r²SCAN predicts that Al1 As3 Ga3 Sb1 (space group P3m1, no. 156) has a density of 4.977 g/cm³, a mean distance to the nearest neighbour of 2.484 Å, a lattice constant a of 4.082 Å, a lattice constant c of 13.47 Å and a mean distance from the Sb site to its 4 nearest neighbours of 2.588 Å.
r²SCAN gives Al2 O1 (space group I4_1/amd, no. 141) a density of 3.108 g/cm³, a mean distance to the nearest neighbour of 1.832 Å, a lattice constant a of 4.873 Å, a lattice constant c of 6.296 Å and a mean distance from the Al site to its 3 nearest neighbours of 2.244 Å.
r²SCAN predicts that Cu1 Ta1 Te2 (space group P2_1/m, no. 11) has a density of 9.240 g/cm³, a mean distance to the nearest neighbour of 2.627 Å, a lattice constant a of 6.727 Å, a lattice constant b of 3.847 Å, a lattice constant c of 7.309 Å and a β of the conventional cell of 108.3 °.
r²SCAN gives Hf2 Mn1 Pt9 (space group P4/mmm, no. 123) a density of 19.07 g/cm³, a mean distance to the nearest neighbour of 2.796 Å, a lattice constant a of 3.983 Å, a lattice constant c of 11.90 Å and a mean distance from the Hf site to its 12 nearest neighbours of 2.820 Å.
r²SCAN predicts that Au1 Cu1 Ir4 Zn6 (space group P2/m, no. 10) has a density of 14.40 g/cm³ and a mean distance to the nearest neighbour of 2.574 Å.
PBEsol predicts that Ag2 O2 Sr1 (space group P-3m1, no. 164) has a density of 7.215 g/cm³, a mean distance to the nearest neighbour of 2.398 Å, a lattice constant a of 3.602 Å, a lattice constant c of 6.869 Å and a mean distance from the Ag site to its 7 nearest neighbours of 2.629 Å.
r²SCAN predicts that Al2 Ni1 Pt1 (space group I-4m2, no. 119) has a density of 9.682 g/cm³, a mean distance to the nearest neighbour of 2.555 Å, a lattice constant a of 3.614 Å, a lattice constant c of 8.082 Å and a shortest distance from Pt to another atom of 2.555 Å.
r²SCAN gives In1 Pb1 Te2 (space group P4/mmm, no. 123) a density of 7.294 g/cm³, a mean distance to the nearest neighbour of 3.201 Å, a lattice constant a of 4.527 Å, a lattice constant c of 6.412 Å and a mean distance from the Pb site to its 6 nearest neighbours of 3.203 Å.
PBEsol gives Al1 Cu1 In4 Te8 (space group P-42m, no. 111) a density of 5.658 g/cm³, a mean distance to the nearest neighbour of 2.656 Å, a lattice constant a of 6.179 Å, a lattice constant c of 12.07 Å and a mean distance from the In site to its 4 nearest neighbours of 2.815 Å.
PBEsol gives Au2 Co1 Ir1 Sc4 (space group R-3m, no. 166) a density of 9.953 g/cm³, a mean distance to the nearest neighbour of 2.791 Å, a lattice constant a of 4.598 Å, a lattice constant c of 22.55 Å and a mean distance from the Au site to its 8 nearest neighbours of 2.817 Å.
r²SCAN predicts that Fe1 Pd1 Se4 (space group R-3, no. 148) has a density of 7.327 g/cm³, a mean distance to the nearest neighbour of 2.420 Å, a lattice constant a of 8.520 Å and a lattice constant c of 20.69 Å.
r²SCAN gives Mn1 Rh1 Zr2 (space group Cmmm, no. 65) a density of 8.393 g/cm³ and a mean distance to the nearest neighbour of 2.774 Å.
r²SCAN gives Mn3 O8 Sb1 Zn2 (space group R-3m, no. 166) (remark: not the ground state) a density of 5.591 g/cm³, a mean distance to the nearest neighbour of 2.002 Å, a lattice constant a of 6.030 Å, a lattice constant c of 15.43 Å and a mean distance from the Mn site to its 6 nearest neighbours of 2.121 Å.
r²SCAN gives Al1 Cu5 Hg2 (space group I4/mmm, no. 139) a density of 10.96 g/cm³, a mean distance to the nearest neighbour of 2.570 Å, a lattice constant a of 4.232 Å, a lattice constant c of 12.62 Å and a mean distance from the Hg site to its 12 nearest neighbours of 2.857 Å.
r²SCAN predicts that Hf2ZrVN4 (space group Pmmm) has a density of 10.22 g/cm³, a mean distance to the nearest neighbour of 2.219 Å, a lattice constant a of 3.194 Å, a lattice constant b of 4.486 Å, a lattice constant c of 6.293 Å and a mean distance from the V site to its 6 nearest neighbours of 2.221 Å.
r²SCAN predicts that BaLaNaS3 (space group Cmcm) has a density of 3.991 g/cm³, a mean distance to the nearest neighbour of 2.755 Å, a lattice constant a of 4.373 Å, a lattice constant b of 13.89 Å, a lattice constant c of 10.84 Å and a mean distance from the Na site to its 4 nearest neighbours of 2.609 Å.
HSE06 predicts that Cs2KRhF6 (space group Fm-3m) has a density of 4.541 g/cm³, a mean distance to the nearest neighbour of 2.297 Å, a lattice constant a of 9.139 Å and a mean distance from the K site to its 6 nearest neighbours of 2.584 Å. Experiment gives Cs2KRhF6 (Fm-3m) a density of 4.59 g/cm³ (elpasolite, powder) and a = 9.049 Å (elpasolite, powder).
PBEsol predicts that Mn4Ni5 (space group I4/mmm) (remark: not the ground state; doubtful) has a density of 9.195 g/cm³, a mean distance to the nearest neighbour of 2.373 Å, a lattice constant a of 7.395 Å, a lattice constant c of 3.390 Å and a mean distance from the Ni site to its 8 nearest neighbours of 2.432 Å.
r²SCAN predicts that Ge2 Sn1 (space group C222_1, no. 20) has a density of 6.038 g/cm³, a mean distance to the nearest neighbour of 2.554 Å, a lattice constant a of 8.737 Å, a lattice constant b of 8.877 Å, a lattice constant c of 7.489 Å and a mean distance from the Sn site to its 4 nearest neighbours of 2.694 Å.
r²SCAN+rVV10 predicts that Mo1 Re1 S6 Ti1 (space group P3m1, no. 156) has a density of 5.295 g/cm³, a mean distance to the nearest neighbour of 2.404 Å, a lattice constant a of 3.250 Å, a lattice constant c of 17.91 Å and a mean distance from the S site to its 3 nearest neighbours of 2.406 Å.
r²SCAN gives Hg3 Pb1 S3 Te1 (space group R3m, no. 160) a density of 7.111 g/cm³, a mean distance to the nearest neighbour of 2.666 Å, a lattice constant a of 4.269 Å, a lattice constant c of 45.84 Å and a mean distance from the Hg site to its first shell of neighbours of 2.581 Å.
PBEsol predicts that Fe1 Ni1 Pd1 V1 (space group P2/m, no. 10) has a density of 9.197 g/cm³, a mean distance to the nearest neighbour of 2.543 Å, a lattice constant a of 4.512 Å, a lattice constant b of 2.582 Å, a lattice constant c of 4.530 Å and a β of the conventional cell of 111.5 °.
r²SCAN+rVV10 predicts that BiI3-type FeCl3 (remark: not the ground state) has a density of 2.937 g/cm³, a mean distance to the nearest neighbour of 2.383 Å, a lattice constant a of 6.049 Å, a lattice constant c of 17.36 Å and a mean distance from the Cl site to its 2 nearest neighbours of 2.383 Å. Measurements on FeCl3 (R-3) find a density of 2.904 g/cm³ (molysite) and a = 6.06, c = 17.38 Å (BiI3 type, rhombohedral, hexagonal axes).
r²SCAN predicts that B4N2AsSb (space group P-4m2) has a density of 5.305 g/cm³, a mean distance to the nearest neighbour of 1.825 Å, a lattice constant a of 3.070 Å, a lattice constant c of 8.901 Å and a mean distance from the B site to its 2 nearest neighbours of 1.742 Å.